[PET-MAD-S 1.6 (machine-learned potential)] GaBP2 (space group P3m1, trigonal), +1% uniaxial strain along [0001]: softest optical mode frequency at q = 0 (negative if unstable) = 137.5 1/cm
[r²SCAN+D3(BJ)] Ga3AlB2N6 (space group P-6m2, hexagonal): calculated energy band gap = 1.9 eV